Computed values

We ran DFT (LDA) on tetragonal P42/nmc HfO2 with Nd substituting 6.25% of the cation sites and charge-compensating vacancies on 1.56% of the O sites (in-plane lattice fixed to the polar phase's (111) plane at 0% biaxial strain, most stable orientation of this phase, one Hf30Nd2O63 special quasirandom structure) (remark: not checked against measurements; the tetragonal cell is distorted, and is tetragonal only on average) and found that its mean optical permittivity is 5.14. We ran DFT-r2SCAN on O interstitial at the asymmetric Σ23 (5 -14 3)/(-5 -13 6) grain boundary in bcc Mo (40.5° misorientation) (MLIP stability rank 27/86 (rank 1 most stable), solute coverage 0.66 atoms/nm²) (remark: not checked against measurements) and found that its segregation energy from its most stable site in bulk Mo (negative if bound) is -2.01 eV. We ran rev-vdW-DF2 on the reaction Al(N(CH3)2)2(iPr-amd)* → Al(N(CH3)2)(iPr-amd)* + N(CH3)2* on Al/Ni-terminated NiAl(110) (iPr-amd: N,N'-diisopropylacetamidinate) (remark: this method puts whole depositions too far uphill) and found that its reaction energy (each species adsorbed separately) is -0.27 eV. When the reaction SiH2Cl2* → SiH2Cl* + Cl* on Cu(111) is calculated with rev-vdW-DF2, the Cl-Si distance in the transition state (breaking bond) is 2.74 Å, the magnitude of the transition state's imaginary frequency (rigid slab) is 197 cm-1, the net Bader charge on the adsorbate in the transition state is -0.38 e and the zero-point correction to the forward barrier is -0.02 eV. We ran DFT-HSE06 on a Si atom (bonded to 3 Si at 2.33 to 2.35 Å; 2.7 Å from the defect's centre; 2.3 Å into the Si0.75Ge0.25 from the interface) at a Si vacancy (charge 0; 4.5 Å into the Si0.75Ge0.25 from the interface) in a stack of Si0.75Ge0.25(110)/SiO2 heterostructure with the Si0.75Ge0.25 epitaxially strained to Si (remark: one small model of the interface) and found that its intrinsic-atomic-orbital (IAO) charge of Si (ground state) is -0.06 e. We ran PBE0-D3(BJ)//ωB97X-D3(BJ) on the reaction C2F3Cl(g) + e⁻ → CF2CCl⁺(g) + F(g) + 2e⁻ (parent molecule: chlorotrifluoroethylene) (remark: a ground state's spin is unsure) and found that its thermochemical threshold energy at 0 K is 14.41 eV. We ran B2GP-PLYP-D3(BJ)//ωB97X-D3(BJ) on the ionizing electron–SiCl(NCO) collision producing SiCl + NCO⁺ + 2e in the gas phase (remark: not checked against measurements) and found that its thermochemical threshold energy at 0 K is 16.52 eV. When the gas-phase ion-pair formation e⁻ + ZnMe(CF3) → ZnMe⁺ + CF3⁻ + e⁻ is calculated with ωB97M-V//ωB97X-D3(BJ) (remark: not checked against measurements), the thermochemical threshold energy at 0 K is 8.70 eV. We ran r2SCAN+rVV10 on an F atom (in F4W; bonded to W, and to Ru of the surface; one of 2 alike) of the adsorbed product of the step WF5* → WF4* + F* (earlier: WF6 dissociates at its bond to F) on pristine ruthenium (0001) substrate (coverage 0.99 × 10¹⁴ cm⁻²) (remark: the product may have lower forms) and found that its bond length F-W is 1.93 Å, its bond length F-Ru (to the surface) is 2.31 Å and its height above the adsorbate-free surface's top heavy atom is 2.3 Å. We ran optB88-vdW//rev-vdW-DF2 on the reaction 13/3 AlH3(N(CH3)3)(g) + TiBr4(g) → Al3Ti(s) + 4/3 AlBr3(g) + 13/3 N(CH3)3(g) + 13/2 H2(g) (remark: this method missed its lab check, putting depositions too far uphill) and found that its electronic reaction energy is 0.18 eV, its reaction free energy with each gas at 1 bar (200 °C) is -3.93 eV, its reaction free energy with each gas at 1 bar (300 °C) is -4.73 eV and its reaction free energy with each gas at 1 bar (400 °C) is -5.53 eV. When a C atom (bonded to 2 H and 2 C; one of 2 alike) of gaseous (benzene)(1,3-cyclohexadiene)ruthenium (Ru(C6H6)(chd)) (isolated gas-phase molecule) is calculated with RPBE ΔSCF on r2SCAN+rVV10 geometries (remark: its lab check passed, but lacked some of these elements), the core-level C 1s binding energy (from the vacuum level, calibrated to one measured line) is 289.72 eV and the core-level C 1s binding-energy shift (relative to C bonded to 4 H in gaseous CH4) is -1.12 eV. We ran DFT-PBEsol on a single layer of SnS-type GeS (paraelectric structure with the lattice parameters of the polar phase, at a biaxial strain of -2%) (remark: not checked against measurements) and found that its energy relative to the polar form is 61.13 meV per 4-atom cell. We ran DFT-r2SCAN on a Ga atom (bonded to 5 O; 3.51 Å from the defect) at an O vacancy holding one H (charge +1; as H on metal; the missing O was bonded to 3 Ga; nearest metals Ga at 1.8 Å, Ga at 2.2 Å, Ga at 2.4 Å, Ga at 3.3 Å and Ga at 3.5 Å) in non-crystalline Ga-Zn oxide of metal composition Ga:Zn = 5:1 (remark: not checked against measurements; a learned potential made the glass; without the cell's charged background, about 0.2 eV higher per unit of positive charge; with the core hole its sign may differ) and found that its initial-state Ga 1s binding-energy shift (relative to its element's mean in the defect-free film) is 0.28 eV and its initial-state Ga 1s binding-energy shift (relative to the same atom without the defect) is 0.17 eV. We ran r2SCAN with a full core hole on an O atom (neighbours Zn at 2.02 Å (which has 4 O), Zn at 2.04 Å (4 O), Zn at 2.05 Å (4 O), In at 2.20 Å (5 O); 2.07 Å from the defect) at an O vacancy (charge +2; the missing O was bonded to 1 In and 3 Zn; nearest metals Zn at 1.9 Å, In at 2.6 Å, Zn at 2.7 Å, Zn at 2.7 Å and Zn at 3.1 Å) in non-crystalline In-Zn oxide of metal composition In:Zn = 1:3 (spectral broadening 1 eV, measured ZnO peak used as the energy calibration standard) (remark: not checked against measurements; a learned potential made the glass) and found that its peak cross-section of the O K-edge absorption (1st of 3 peaks) is 1.09 Mb, its peak cross-section of the O K-edge absorption (2nd of 3 peaks) is 0.52 Mb and its peak cross-section of the O K-edge absorption (3rd of 3 peaks) is 0.57 Mb. We ran DFT-r2SCAN on heavily doped Si (Fd-3m) with Sb substituting for 1.56% of the host atoms (7.7×10²⁰ cm⁻³) (periodic charge-neutral doping, pristine r2SCAN lattice constants, SOC not included) (remark: not checked against measurements) and found that its Fermi level above the conduction band edge is 0.231 eV. When the etch step COF2(g) → COF (on 1 Al and 1 N) + F (on 1 Al) (COF2 breaking its C-F bond) on uncovered AlN (10-10) crystal face (0.93 nm² supercell) is calculated with r2SCAN+rVV10, the highest occupied level of the slab (before the step, relative to vacuum) is -5.85 eV, the lowest unoccupied level of the slab (before the step, relative to vacuum) is -2.73 eV and the change in the cell's outward dipole (with the products adsorbed, from the surface before the step) is -0.41 e Å.